Simulation summary

Task: estimate the GGA-PBE result for a RhCuAl₂(1 1 0) slab (P4/mmm, #123) (t_film = 6.3 Å) (remark: doubtful: it includes the strain energy of another functional's geometry).
Answer: surface energy γ 1.32 J/m²

Q: What does PET-OMAD-S (machine-learned potential) give for Ga substituting for Zn (site 1 of 2) in MgZn2S3 (P3m1) (under +1% of biaxial strain in the (0001) plane ({111} on the underlying cubic axes), 1 in 8)?
A: The substitution energy E_sub is 1.13 eV.

Q: What does rev-vdW-DF2 give for a tungsten-on-bismuth substitution (site 1 of 6) in Bi₂TeSe (P3m1, #156) (5.56% W substitution)?
A: The length of lattice vector a is 4.349 Å, the c-axis length is 23.24 Å, the mean distance between the dopant and its 6 nearest neighbours is 2.668 Å and the ΔV/V (per-atom volumes) is -1.645 %.

Q: What does GGA-PBE give for a gallium-on-silicon substitution (site 2 of 4) in Ge₃Si₇ (Imm2, #44) (14.3% Ga substitution)?
A: The length of lattice vector a is 3.920 Å, the lattice constant b is 19.86 Å, the c-axis length is 5.637 Å, the mean distance between the dopant and its 4 nearest neighbours is 2.461 Å and the ΔV/V (per-atom volumes) is 2.363 %.

Q: What does GGA-PBE give for a neutral Sn vacancy in Si2GeSn (Pmm2) (under +2% of biaxial strain in the (001) plane ({001} on the underlying tetragonal axes), 32-atom cell, from the pure elements) (remark: doubtful: it includes the strain energy of another functional's geometry)?
A: The energy of formation is 1.89 eV.

Task: estimate the MACE-MPA-0 (machine-learned potential) result for a CsFe₂SiAs(1 0 0) slab (I4mm, #107) (t_film = 3.7 Å).
Answer: surface energy γ 0.80 J/m²

Q: What does rev-vdW-DF2 give for a SnSi₂(1 1 0) slab (Imma, #74) (5.8 Å layer with hydrogen surface passivation)?
A: The E_vac − E_VBM is 5.21 eV.

Q: What does HSE give for a CuPt-ordered GaAlAs₂(11-20) slab (R3m, #160) (t_film = 10.1 Å)?
A: The electron affinity χ is 4.19 eV.

Q: What does PBEsol+D3 give for a free-standing 2D crystal of t-barium tetrafluorostannate (2L)?
A: The electron affinity χ is 2.26 eV.

Task: estimate the optB88-vdW result for the (0 0 1) facet of dicalcium stannide (Ca₂Sn) (Pnma, #62) (t_film = 19.2 Å).
Answer: workfunction 3.30 eV

Task: estimate the GGA-PBE result for MgSc4In2HfO12 (C2).
Answer: ΔH_mix relative to MgSc₆HfO₁₂ (C2) and MgIn₆HfO₁₂ (C2) -5.159 meV atom⁻¹

Task: estimate the r²SCAN result for Hf5NbC6 (P-3m1).
Answer: length of lattice vector a 3.260 Å and c-axis length 15.98 Å